Calculated properties

At the PBEsol on HSE06 geometries level, a chromium-on-aluminum substitution in wurtzite aluminum nitride in No. 186 (charge -2, spin 5/2, about C3v symmetry, nucleus: Al with 4 N at 1.82 to 1.91 Å, 3.16 Å from the atom with the most spin, mean of 3 alike) (remark: the isotropic part lacks core polarization) shows a ²⁷Al isotropic hyperfine coupling constant of 3.97 MHz and a ²⁷Al dipolar hyperfine coupling b (A<sub>∥</sub> = a<sub>iso</sub> + 2b) of 0.48 MHz.
According to DD-PBE0 on HSE06 geometries, a niobium-on-aluminum substitution in alpha-alumina (charge 0, spin 1, about C3 symmetry, nucleus: Al with 6 O at 1.82 to 1.99 Å, 3.24 Å from the atom with the most spin, mean of 3 alike) (remark: the isotropic part lacks core polarization) has a ²⁷Al isotropic hyperfine coupling constant of 7.47 MHz and a ²⁷Al dipolar hyperfine coupling b (A<sub>∥</sub> = a<sub>iso</sub> + 2b) of 0.67 MHz.